We ran HSE06 on r²SCAN geometries on an O atom (bonded to 1 In, 1 Ga and 1 Zn; 1.62 Å from the defect) at interstitial H (charge +1; as a hydroxyl; nearest metals Zn at 2.5 Å, In at 2.6 Å, In at 2.6 Å, In at 2.7 Å and Ga at 2.9 Å) in a-InGaZnO4 (low density, 5.53 g/cc) (remark: such values missed their lab check; a learned potential made the glass) and found that its oxygen-17 quadrupolar coupling C_Q is 4.97 MHz.